Calculated properties

pyrochlore Ca$_2$Sb$_2$O$_7$, Ge replacing Sb (Ge$_{Sb}$), substituted fraction x = 1/8
functional: DFT-HSE06
remark: doubtful: it includes the strain energy of another functional's geometry
energy of substitution: 0.83 eV

tetragonal Al (I4/mmm), substitutional Cd (Cd$_{Al}$), substituted fraction x = 1/36
functional: SCAN
remark: doubtful: it includes the strain energy of another functional's geometry
energy of substitution: 0.45 eV

monoclinic Al8 Cr4 La1 (C2/m), Pb replacing Al (Pb$_{Al}$) (14-fold site), substituted fraction x = 1/16
functional: DFT-r2SCAN
remark: doubtful: it includes the strain energy of another functional's geometry
energy of substitution: 1.37 eV

Pt3Ag4 (R3), Au substituting for Ag (site 1 of 2), 1 in 16
functional: r2SCAN+SOC
remark: doubtful: it includes the strain energy of another functional's geometry
energy of substitution: -0.08 eV

Na3GaF6 (R-3), Ge substituting for Ga, 1 in 4
functional: PBEsol+D3(BJ)
remark: doubtful: it includes the strain energy of another functional's geometry
energy of substitution: 2.70 eV

NaCl-type ScSe, Pd replacing Sc (Pd$_{Sc}$), substituted fraction x = 1/16
functional: AM05
remark: doubtful: it includes the strain energy of another functional's geometry
energy of substitution: 1.42 eV

tetragonal Mn1 N1 Ni2 Pt1 (P4/mmm), vanadium replacing Mn, substituted fraction x = 1/8
functional: SevenNet-l3i5 (machine-learned potential)
energy of substitution: -1.02 eV

stannite Cu2CdGeSe4 (I-42m), Ag substituting for Cd, 1 in 5
functional: PET-OMat-S (machine-learned potential)
energy of substitution: 0.73 eV

B1 NpSb, Bi replacing Sb (Bi$_{Sb}$), substituted fraction x = 1/16
functional: DFT-r2SCAN
remark: doubtful: it includes the strain energy of another functional's geometry
energy of substitution: -2.56 eV

As1 O2, P replacing O (P$_{O}$) (site 1 of 3) in a sheet, substituted fraction x = 1/16
functional: DFT-HSE06
remark: doubtful: it includes the strain energy of another functional's geometry
energy of substitution: 3.50 eV

monoclinic Ge1 O4 Sr2 (P2$_1$/c), Sn replacing Ge (Sn$_{Ge}$), substituted fraction x = 1/4
functional: DFT-HSE06
energy of substitution: 1.93 eV

güggenite (MgCu$_2$O$_3$), P replacing Mg (P$_{Mg}$), substituted fraction x = 1/8
functional: DFT-PBEsol
energy of substitution: 2.34 eV